[DFT (r2SCAN)] Hf2CrB2 in P4/mbm: magnitude of C_Q(Cr) = 17.0 MHz, max. NQR freq. (Cr) = 8.51 MHz, main component V_zz of the EFG tensor at B = 0.10 ×10²¹ V/m², EFG asymmetry (B) = 0.89, magnitude of C_Q(B) = 0.098 MHz, max. NQR freq. (B) = 0.055 MHz
[DFT (r2SCAN)] strontium gallium niobium oxide SrGaNbO5 in C2/c: magnitude of C_Q(Ga) = 9.87 MHz, max. NQR freq. (Ga) = 5.07 MHz, main component V_zz of the EFG tensor at Nb = 4.99 ×10²¹ V/m², EFG asymmetry (Nb) = 0.57, magnitude of C_Q(Nb) = 38.6 MHz, max. NQR freq. (Nb) = 6.27 MHz